Computed values

When monoclinic GeSi5N8 (Pm, no. 6) is calculated with DFT (PBEsol), the calculated maximum gap around the Fermi energy is 4.000 eV and the calculated gap between the highest occupied and lowest unoccupied levels is 4.000 eV. We ran HSE06@PBE on Cd4S3Te (Pmm2) and found that its calculated band gap is 1.07 eV. We ran DFT (PBEsol) on Pt(Co) (12-fold site) in tetragonal EuCo9Si2 (I41/amd, no. 141) (1 of 18 replaced) and found that its length of lattice vector a is 9.635 Å, its c-axis length is 6.223 Å, its average distance from the dopant site to its 12 nearest neighbors is 2.620 Å and its ΔV/V (per-atom volumes) is 1.863 %. When a (11-20)-oriented trigonal In2GaAsSb2 surface (P3m1, no. 156) (film 6.7 angstroms in thickness) is calculated with DFT-LDA, the conduction band minimum below the vacuum level is 4.50 eV. We ran DFT (PBE) on a (010)-oriented orthorhombic TaNb3O8 surface (Cmmm, no. 65) (film 7.0 angstroms in thickness) and found that its mean NN distance is 1.949 Å, its height difference between the highest and lowest nuclei in the film is 6.566 Å and its shortest interatomic distance d_min is 1.876 Å. We ran PBE+D3(BJ) on Cl(S) (site 5 of 5) in trigonal Sn4GeS5Se5 (P3m1, no. 156) (doped with 6.67% chlorine) and found that its length of lattice vector a is 3.712 Å, its c-axis length is 29.46 Å, its average distance from the dopant site to its 3 nearest neighbors is 2.781 Å and its ΔV/V (per-atom volumes) is 0.766 %. When monoclinic SnSi3Ge4 (Cm, no. 8) is calculated with r2SCAN meta-GGA, the calculated gap between the highest occupied and lowest unoccupied levels is 0.097 eV. We ran DFT (PBE) on a (10-10)-oriented trigonal ZrAlN2 surface (P-3m1, no. 164) (film 5.2 angstroms in thickness) and found that its mean NN distance is 2.033 Å, its height difference between the highest and lowest nuclei in the film is 3.698 Å and its shortest interatomic distance d_min is 1.984 Å. We ran HSE06 hybrid DFT on a 2D slab of tetragonal LiCuBr2 (P-4m2, no. 115) (thickness of 2 layers) and found that its calculated E_g (direct) is 3.851 eV. We ran RPBE+D3 on a 2D slab of trigonal SnSSe (P3m1, no. 156) (thickness of 3 layers) (remark: doubtful) and found that its conduction band minimum below the vacuum level is 4.84 eV. We ran PET-MAD-S 1.6+D3(BJ) (machine-learned potential) on a (110)-oriented B3 BeS surface (film 5.2 angstroms in thickness) and found that its γ_surf is 0.91 J/m². When a (010)-oriented orthorhombic TaAl surface (Cmmm, no. 65) (film 10.5 angstroms in thickness) is calculated with r2SCAN meta-GGA, the electronic DOS in a window of about ±0.2 eV centered on the Fermi energy is 0.555 states/eV per atom.